Computed values

Crystal & Symmetry & System & Theory & Remark & Result \\
\hline
bare Ru(0001) & - & Cl atom (bonded to 3 Ru of the surface) of adsorbed atomic Cl, coverage 0.99 per nm² & PBEsol ΔSCF on r²SCAN+rVV10 geometries & - & Fermi-referenced Cl 2p3/2 XPS binding energy calibrated to a single measured peak 198.98 eV \\
monoclinic HfO2 & P21/c & C on O's site next to Ti on Hf's site, in its lowest form at each charge & HSE & its two charges lie on unlike sites or axes; not checked against measurements & CTL (+4/+2) referenced to the valence band edge, cell volume changed hydrostatically by -1.5% 2.254 eV; CTL (+4/+2) referenced to the valence band edge, cell volume changed hydrostatically by +1.5% 2.395 eV; (+4/+2) charge transition level above the VBM at -2% biaxial strain in the (001) plane 2.398 eV; (+4/+2) charge transition level above the VBM at +2% biaxial strain in the (001) plane 2.379 eV; Fermi level above E$_{V}$ at which the stable charge state changes between +4 and +2, at -1% strain under uniaxial stress along [100] 2.330 eV; Fermi level above E$_{V}$ at which the stable charge state changes between +4 and +2, at +1% strain under uniaxial stress along [100] 2.313 eV \\
amorphous InGaZnO$_{4}$ generated with a cooling rate of 270 K/ps & - & O atom (bonded to 1 In and 2 Ga; 2.45 Å from the defect) at interstitial H (charge -1; as H on metal; nearest metals Ga at 1.7 Å, In at 2.0 Å, In at 2.7 Å, Ga at 3.1 Å and Ga at 3.1 Å) & LAK on r²SCAN geometries & such values missed their lab check; a learned potential made the glass; usually not the lowest form at this charge & C_Q (e²qQ/h) of ¹⁷O 4.00 MHz \\
corundum (Al$_{2}$O$_{3}$) & - & interstitial Ta atom (Ta$_\text{i}$) & r²SCAN with HSE06 band edges & a lower state may be missing; the guest may have taken a host atom's site; spin-orbit coupling matters here, and is left out; less sure for a partly filled d or f shell; an unsure finite-size correction; the host's gap may be too narrow & transition level (5+/4+) below E$_{c}$ 4.92 eV; transition level (4+/3+) above E$_{v}$ 4.22 eV; transition level (4+/3+) below E$_{c}$ 3.89 eV \\
negative-ion formation pathway W(NO) + e⁻ → NO⁻ + W in the gas phase & - & - & CCSD(T)//ωB97X-D3(BJ) & not checked against measurements; some of this molecule's thresholds have a large triples correction; a ground state's spin is unsure & minimum energy thermochemically required for the reaction at 0 K 2.90 eV \\
O-site F in amorphous In-Zn mixed oxide ([In]:[Zn] = 5:1) & - & on a threefold-coordinated O site with In neighbors at 2.04, 2.06 and 2.08 Å in the pristine host & HSE06 (relaxed in HSE06) & a learned potential made the glass; not checked against measurements; one site in one model; the ion has left its site, so it's more like an interstitial near a neutral vacancy; a lower form of another sort isn't counted & transition level (+/−) below E$_{c}$ -0.71 eV \\
gas-phase oxidative addition Ir(C2H4)Cp + NH3 → IrH(C2H4)(NH2)Cp & - & - & CCSD(T)//ωB97X-D3(BJ) & the same calculation in ωB97M-V missed its lab check on transition metals' reaction enthalpies & enthalpy change of the reaction at 298 K -79.5 kJ mol⁻¹ \\
a-SiO$_{2}$ (4.1 OH/nm²) & - & reaction [C7H17NO2Si]H* + HfCl4 → [C7H17NO2Si]HfCl3* + HCl at a full inhibitor layer of (3-aminopropyl)triethoxysilane (bound by APTES + H* → SiC7H18NO2* + C2H6O; 1.4 per nm²), less one molecule per cell,, supercell area of 1.45 nm² & optB88-vdW//r²SCAN+rVV10 & not checked against measurements; one patch of a glass that a learned potential made; the slab has a lower form & ΔE$_{rxn}$ (separated reactants → adsorbed products) 0.49 eV; energy of the separated products relative to the separated reactants 0.55 eV \\
gaseous BH2(NHtBu) & - & name: (tert-butylamino)borane & ωB97M-V//ωB97X-D3(BJ) & - & weight of N-centered 2p orbitals in the vertical-ionization hole orbital 60 %; weight of C-centered 2p orbitals in the vertical-ionization hole orbital 19 %; weight of B-centered 2p orbitals in the vertical-ionization hole orbital 15 %; hole-orbital RMS radius (vertical ionisation) 1.6 Å \\
gas-phase dissociative electron attachment e⁻ + Nb(O)Me → NbMe + O⁻ & - & - & B2GP-PLYP-D3(BJ)//ωB97X-D3(BJ) & not checked against measurements & minimum energy thermochemically required for the reaction at 0 K 6.43 eV \\
beta-Si3N4 & P63/m & Hf on Si's site next to Mg on Si's site, charge -1, C1 but nearly Cs symmetry, local vibrational mode: the 2nd highest of 2, mostly of atoms other than the defect's Mg & PBEsol at r²SCAN's lattice & - & harmonic frequency 1178 cm^-1 \\
Mo(NH$_{2}$)$_{3}$ → Mo(NH$_{2}$)$_{2}$ + NH$_{2}$ (gas phase) & - & - & r²SCAN-D4//ωB97X-D3(BJ) & not checked against measurements & bond dissociation energy (BDE) at 0 K 3.45 eV \\
isolated neutral Be–Tc atom pair & - & most stable electronic state found & scalar-relativistic r²SCAN & - & highest occupied molecular orbital (HOMO) energy at r = 0.8 Å -3.79 eV; highest occupied molecular orbital (HOMO) energy at r = 0.9 Å -3.69 eV; highest occupied molecular orbital (HOMO) energy at r = 1 Å -3.60 eV; highest occupied molecular orbital (HOMO) energy at r = 1.1 Å -4.43 eV; highest occupied molecular orbital (HOMO) energy at r = 1.2 Å -5.03 eV; highest occupied molecular orbital (HOMO) energy at r = 1.3 Å -5.33 eV \\
CH substituting for Te in freestanding single-layer GaTe & - & - & rev-vdW-DF2 & - & most stable charge state for E$_{F}$ at midgap -1 e \\
H-free amorphous silicon oxycarbide with 9 at.% C (Si$_{42}$C$_{10}$O$_{64}$ model) & - & one NH3 molecule, site of lowest insertion energy in one supercell, nearest atom of the unperturbed glass 2.19 Å from its center, tightest contact N–Si 1.98 Å, thermal motion neglected & r²SCAN+rVV10 & the glass is a bond-switching model; for the intact gas, which may also react with the glass & rigid-host harmonic ω$_{max}$ of the guest 3520 cm^-1; 2nd highest harmonic normal-mode frequency of the gas species with the glass network fixed 3500 cm^-1; 3rd highest harmonic frequency of the guest (host atoms fixed) 3390 cm^-1; harmonic vibrational frequency of the guest's 4th highest mode with the glass atoms frozen 1620 cm^-1; harmonic vibrational frequency of the guest's 5th highest mode with the glass atoms frozen 1610 cm^-1; harmonic vibrational frequency of the guest's 6th highest mode with the glass atoms frozen 1300 cm^-1 \\
a regular Hf-O bond near the interface of amorphous HfO2 on amorphous InGa3Zn2O8 & - & 1.6 Å into the amorphous HfO2 from interface 2, total charge 0, reaction: Hf-O + H2 → Hf-H + H-O & RPBE + transition-state theory with a kT/h prefactor & one path at one site in one model; not checked against measurements & log10 of the ZPE-corrected forward rate constant in s⁻¹ at 125 °C 2.3; log10 of the ZPE-corrected forward rate constant in s⁻¹ at 400 °C 6.9; base-10 logarithm of the reverse rate constant (s⁻¹) including zero-point energy at 125 °C 10.6; base-10 logarithm of the reverse rate constant (s⁻¹) including zero-point energy at 400 °C 11.8 \\